DFT results

Q: What does r²SCAN+U give for Li6NiCoC2O14P2 in Pm, monoclinic?
A: The quadrupole coupling size (Co) is 96.7 MHz and the highest NQR line (Co) is 20.1 MHz.

Task: estimate the r2SCAN meta-GGA result for Mg2Zn15Ga2 in R-3m.
Answer: quadrupole coupling size (Ga) 24.9 MHz and highest NQR line (Ga) 12.4 MHz

Q: What does r2SCAN meta-GGA give for ZnRh6Cr in P4/mmm, tetragonal?
A: The quadrupole coupling size (Zn) is 2.14 MHz and the highest NQR line (Zn) is 0.642 MHz.

Q: What does r²SCAN+rVV10 give for RbKSnSe2S in P-1?
A: The quadrupole coupling size (K) is 1.09 MHz, the highest NQR line (K) is 0.556 MHz, the field gradient Vzz (Sn) is -13.1 ×10²¹ V/m², the field gradient's asymmetry (Sn) is 1, the field gradient Vzz (S) is 15.9 ×10²¹ V/m² and the field gradient's asymmetry (S) is 0.10.

Task: estimate the r2SCAN meta-GGA result for TaInPdO6 in P42nm, tetragonal.
Answer: quadrupole coupling size (Ta) 833 MHz and highest NQR line (Ta) 160 MHz

Task: estimate the r2SCAN meta-GGA result for AlZnIr2Mn2Ti2 in P-4m2, tetragonal.
Answer: quadrupole coupling size (Zn) 1.36 MHz, highest NQR line (Zn) 0.404 MHz, field gradient Vzz (Al) -0.44 ×10²¹ V/m², field gradient's asymmetry (Al) 0.19, quadrupole coupling size (Al) 1.56 MHz and highest NQR line (Al) 0.466 MHz

Task: estimate the r2SCAN meta-GGA result for BaCaPd2Ga2 in P-3m1.
Answer: quadrupole coupling size (Ca) 0.349 MHz, highest NQR line (Ca) 0.075 MHz, field gradient Vzz (Pd) 6.86 ×10²¹ V/m², field gradient's asymmetry (Pd) 0.00, quadrupole coupling size (Pd) 110 MHz and highest NQR line (Pd) 32.9 MHz

Q: What does r2SCAN meta-GGA give for SnGaAg2Sr in Imm2, orthorhombic?
A: The quadrupole coupling size (Ga) is 4.73 MHz, the highest NQR line (Ga) is 2.61 MHz, the field gradient Vzz (Sn) is -7.56 ×10²¹ V/m² and the field gradient's asymmetry (Sn) is 0.48.